In3Ga2AlSb6 (P3m1) (P3m1 configuration, 25% heteroatomic pairs) was studied in MACE-MPA-0 (machine-learned potential), where its E_form equals -0.13 eV atom⁻¹.